Calculated properties

compound & symmetry & system & method & remark & result & measured \\
\hline
Sn$_{3}$Fe$_{13}$ & Pm$\bar{3}$m, no. 221 & - & SevenNet-0 (machine-learned potential) & - & lowest optical phonon at the zone centre (negative if imaginary) -46.07 cm⁻¹ & - \\
Nb$_{5}$HfCN$_{5}$ & P4mm, no. 99 & - & AM05 & - & calculated band gap 0.00 eV & - \\
Ni$_{3}$Ba$_{2}$F$_{10}$ & C2/m, no. 12 & - & PBE+U & - & formation energy -3.10 eV per atom & - \\
Ti2CSn MAX phase & P63/mmc & - & DFT-PBE & - & density 6.240 g/cm³; mean distance to the nearest neighbour 2.351 Å; lattice constant a 3.177 Å; lattice constant c 13.79 Å; mean distance from the Ti site to its 3 nearest neighbours 2.144 Å & density = 6.36 g/cm³, a = 3.16, c = 13.68 Å \\
Li2TlPb & Fm-3m & - & DFT-r2SCAN & - & calculated band gap 0.00 eV & - \\
YGe$_{2}$TaO$_{6}$ & Fm$\bar{3}$m, no. 225 & - & DFT (LDA) & - & volume 13.5 Å³ per atom & - \\
Hf3Zr4C2N5 & I4mm & - & PET-MAD-S 1.6 (machine-learned potential) & without LO-TO splitting & highest zone-center phonon 559 cm⁻¹ & - \\
NbGaPb$_{2}$O$_{6}$ & P4/mmm, no. 123 & in the Pb$_{2}$InNbO$_{6}$ lattice & HSE06@PBE & - & calculated smallest direct gap 3.173 eV & - \\